Compound & Case & Functional & ⁶⁹Ga quadrupole coupling constant [MHz] & Integrated spin magnetization in the atom's Voronoi volume [electrons] \\
\hline
wurtzite gallium(III) nitride & zinc–vacancy defect pair (Zn$_{\mathrm{Ga}}$–v$_{\mathrm{Ga}}$), charge -1, spin 3/2, about C1 symmetry, nucleus: Ga with 4 N at 1.93 to 1.95 Å, 3.86 Å from the atom with the most spin & PBEsol on HSE06 geometries & 10.6 & -0.001 \\